{"formula": "Al1 Co3 Ga1 Sr1", "sg": "#194", "xc": "vdW-DF-cx", "remark": "doubtful: it includes the strain energy of another functional's geometry", "ΔH_mix relative to SrCo₃Ga₂ (P6/mmm) and SrCo₃Al₂ (P6/mmm) [meV per atom]": 2.539}
{"formula": "ordered SrCo₃Al₁.₅Ga₀.₅", "sg": "#187", "xc": "vdW-DF", "remark": "doubtful: it includes the strain energy of another functional's geometry", "ΔH_mix relative to SrCo₃Ga₂ (P6/mmm) and SrCo₃Al₂ (P6/mmm) [meV per atom]": -0.047}